DFT results

Crystal; Space group; Functional; Result
Mg2ZnSn2; Ibam, orthorhombic; DFT-r2SCAN; "interband ε2 (0.5 eV) 79; interband ε2 (0.75 eV) 46; interband ε2 (1 eV) 35; interband ε2 (1.25 eV) 26; interband ε2 (1.5 eV) 23; interband ε2 (2 eV) 28"
TiPtSi; P21/m; DFT-r2SCAN; "interband ε2 (3 eV) 14; interband ε2 (5 eV) 11"